Simulation summary

When AlO2Pt3 [P-3m1, #164] is calculated with r2SCAN meta-GGA, the net moment is 0.00 μB/atom.
We ran HSE06 hybrid DFT on CsHfO4Sc [P21/m, #11] and found that its calculated least direct gap is 5.50 eV.
When La4Pb3 [I-43d, #220] is calculated with r2SCAN+rVV10, the net moment is 0.00 μB/atom.
When CLi3N5 [Cm, #8] is calculated with r2SCAN meta-GGA, the density is 1.49 g/cm³ and the cohesive energy is 4.49 eV/atom.
When F5Li2Mn [C2/c, #15] is calculated with r2SCAN+U, the density is 3.24 g/cm³ and the energy above competing phases is -1 meV/atom.
When Cl3CrRb [P3121, #152] is calculated with r2SCAN+U, the volume is 25.3 Å³/atom.
When F8RuTi [P21/c, #14] is calculated with r2SCAN+U, the largest atomic moment is 1.07 μB, the magnetisation is 0.00 T and the lead of parallel spins over the best other order is -8 meV per magnetic atom.
When F12Pd4Rb3 [P4/mmm, #123] is calculated with r2SCAN meta-GGA, the density is 4.99 g/cm³, the energy above competing phases is 27 meV/atom and the cohesive energy is 3.53 eV/atom.